We ran HISS on O-site N (N_O) in theta-alumina [No. 12] (O site with 3 Al ligands, mean bond length 1.79 Å, net spin moment 1 μB when the charge is 0 and 0 μB when it is -1, metastable geometry at charge -1) (remark: such values missed their lab check) and found that its vertical emission energy if radiative (electron capture at charge 0) is 2.39 eV, its vertical photoionization energy (electron release from charge -1) is 5.19 eV, its vertical emission energy if radiative (hole capture at charge -1) is 2.65 eV and its vertical photoionization energy (hole release from charge 0) is 5.45 eV. When a Ni interstitial defect (Ni_i) in monoclinic hafnium oxide [No. 14] (M_tot = 1 μ_B at q = -1, M_tot = 0 μ_B at q = -2) is calculated with HISS (remark: one charge is never the lowest (negative U); a lower electronic state was found; the host also self-traps holes; such values missed their lab check), the vertical emission energy if radiative (hole capture at charge -2) is 4.01 eV.